DFT results

Calculations on an O atom (of a hydroxyl; neighbours Ga at 1.86 Å (which has 4 O), Zn at 2.04 Å (4 O), Zn at 2.48 Å (5 O); H at 0.985 Å; 0.99 Å from the defect) at interstitial H (charge +1; as a hydroxyl; nearest metals Zn at 2.3 Å, Ga at 2.5 Å, Zn at 2.6 Å, Ga at 2.7 Å and Zn at 3.4 Å) in InGaZnO₄ (amorphous) with r2SCAN (remark: not checked against measurements; a learned potential made the glass; without the cell's charged background, about 0.2 eV higher per unit of positive charge; with the core hole its sign may differ) yield an initial-state O 1s binding-energy shift (relative to its element's mean in the defect-free film) of 0.80 eV and an initial-state O 1s binding-energy shift (relative to the same atom without the defect) of 1.49 eV.